With r²SCAN, we obtain for BaBi6O20P4 (space group P-1) a 1D u_rms(Ba) at 298 K of 0.093 Å, a 1D u_rms(Bi) at 298 K of 0.096 Å, a 1D u_rms(P) at 298 K of 0.082 Å and a 1D u_rms(O) at 298 K of 0.109 Å.
Calculations on SnBi2Te4 (space group R-3m) with r2SCAN+rVV10 yield a 1D u_rms(Bi) at 298 K of 0.121 Å, a 1D u_rms(Sn) at 298 K of 0.121 Å and a 1D u_rms(Te) at 298 K of 0.106 Å.